Simulation summary

r2SCAN + spin-orbit coupling predicts that electrons in Ba5Se4S in Immm has a Seebeck coefficient at 600 K (doping 1e+18 per cm³) of -588 μV/K, a Seebeck coefficient at 600 K (doping 1e+19 per cm³) of -391 μV/K, a Seebeck coefficient at 600 K (doping 1e+20 per cm³) of -202 μV/K and a Seebeck coefficient at 600 K (doping 1e+21 per cm³) of -64 μV/K. HSE06 + spin-orbit coupling predicts that holes in Ba3AsN in P63/mmc has a Seebeck coefficient at 600 K (doping 1e+18 per cm³) of 473 μV/K, a Seebeck coefficient at 600 K (doping 1e+19 per cm³) of 283 μV/K, a Seebeck coefficient at 600 K (doping 1e+20 per cm³) of 138 μV/K and a Seebeck coefficient at 600 K (doping 1e+21 per cm³) of 90 μV/K. HSE06 + spin-orbit coupling gives hole carriers in vacancy-ordered double perovskite Cs2PtCl6 (remark: The holes are so heavy that they may hop rather than move in bands, which the calculation assumes) a Seebeck coefficient at 600 K (doping 1e+18 per cm³) of 773 μV/K, a Seebeck coefficient at 600 K (doping 1e+19 per cm³) of 575 μV/K, a Seebeck coefficient at 600 K (doping 1e+20 per cm³) of 376 μV/K and a Seebeck coefficient at 600 K (doping 1e+21 per cm³) of 171 μV/K. r2SCAN + spin-orbit coupling gives hole carriers in ZnTiTeO6 in P-31c (remark: The holes are so heavy that they may hop rather than move in bands, which the calculation assumes) a Seebeck coefficient at 600 K (doping 1e+18 per cm³) of 864 μV/K, a Seebeck coefficient at 600 K (doping 1e+19 per cm³) of 666 μV/K, a Seebeck coefficient at 600 K (doping 1e+20 per cm³) of 467 μV/K and a Seebeck coefficient at 600 K (doping 1e+21 per cm³) of 268 μV/K. HSE06 + spin-orbit coupling gives free carriers (electrons) in ZnNi(CN)4 in P4_2/mcm a Seebeck coefficient at 600 K (doping 1e+18 per cm³) of -750 μV/K, a Seebeck coefficient at 600 K (doping 1e+19 per cm³) of -552 μV/K, a Seebeck coefficient at 600 K (doping 1e+20 per cm³) of -354 μV/K and a Seebeck coefficient at 600 K (doping 1e+21 per cm³) of -160 μV/K. HSE06 + spin-orbit coupling predicts that hole carriers in HfZr2Pd4As4 in Pm has a Seebeck coefficient at 600 K (doping 1e+18 per cm³) of -2 μV/K, a Seebeck coefficient at 600 K (doping 1e+19 per cm³) of -2 μV/K, a Seebeck coefficient at 600 K (doping 1e+20 per cm³) of 4 μV/K and a Seebeck coefficient at 600 K (doping 1e+21 per cm³) of 33 μV/K. HSE06 + spin-orbit coupling predicts that electrons in Cd2GeSiP4 in I-4 has a Seebeck coefficient at 600 K (doping 1e+18 per cm³) of -604 μV/K, a Seebeck coefficient at 600 K (doping 1e+19 per cm³) of -407 μV/K, a Seebeck coefficient at 600 K (doping 1e+20 per cm³) of -223 μV/K and a Seebeck coefficient at 600 K (doping 1e+21 per cm³) of -82 μV/K. HSE06 + spin-orbit coupling gives holes in W2SeS3 in Pm a Seebeck coefficient at 600 K (doping 1e+18 per cm³) of 531 μV/K, a Seebeck coefficient at 600 K (doping 1e+19 per cm³) of 334 μV/K, a Seebeck coefficient at 600 K (doping 1e+20 per cm³) of 155 μV/K and a Seebeck coefficient at 600 K (doping 1e+21 per cm³) of 65 μV/K. HSE06 + spin-orbit coupling gives free carriers (electrons) in AgSnAsTe3 in P2_1/m a Seebeck coefficient at 600 K (doping 1e+18 per cm³) of -405 μV/K, a Seebeck coefficient at 600 K (doping 1e+19 per cm³) of -404 μV/K, a Seebeck coefficient at 600 K (doping 1e+20 per cm³) of -218 μV/K and a Seebeck coefficient at 600 K (doping 1e+21 per cm³) of -72 μV/K. HSE06 + spin-orbit coupling gives hole carriers in C8H16Au2N8Zn in C2/m a Seebeck coefficient at 600 K (doping 1e+18 per cm³) of 648 μV/K, a Seebeck coefficient at 600 K (doping 1e+19 per cm³) of 450 μV/K, a Seebeck coefficient at 600 K (doping 1e+20 per cm³) of 249 μV/K and a Seebeck coefficient at 600 K (doping 1e+21 per cm³) of 39 μV/K. r2SCAN + spin-orbit coupling gives hole carriers in Sr4SnO6 in R-3c (remark: The holes are so heavy that they may hop rather than move in bands, which the calculation assumes) a Seebeck coefficient at 600 K (doping 1e+18 per cm³) of 854 μV/K, a Seebeck coefficient at 600 K (doping 1e+19 per cm³) of 656 μV/K, a Seebeck coefficient at 600 K (doping 1e+20 per cm³) of 457 μV/K and a Seebeck coefficient at 600 K (doping 1e+21 per cm³) of 258 μV/K. r2SCAN + spin-orbit coupling predicts that electrons in SrGa2S4 in Cccm has a Seebeck coefficient at 600 K (doping 1e+18 per cm³) of -509 μV/K, a Seebeck coefficient at 600 K (doping 1e+19 per cm³) of -315 μV/K, a Seebeck coefficient at 600 K (doping 1e+20 per cm³) of -155 μV/K and a Seebeck coefficient at 600 K (doping 1e+21 per cm³) of -54 μV/K.